DFT results

diamond(111), with one H on each top C atom, after adsorbing 2.3 HF per nm², 0.88 nm² cell by r2SCAN+rVV10 (remark: a rebuilt layer, which a real surface needn't reach; from a provisional projection) -> mean ICOHP per H-F bond, added H with 1 F neighbors -9.30 eV, mean H-F bond order (ICOBI) for added H bonded to 1 F 0.66